DFT results

crystal; symmetry; system; method; calculated band gap [eV]
BiInGa2O6; R3; +3.6% shear strain between [1-100] and [0001]; PBE0@PBE; 3.65
cadmium zinc sulfide CdZnS2; Cm, No. 8; under uniaxial strain of +1% in the [001] direction, other dimensions fixed; DFT (LDA); 1.51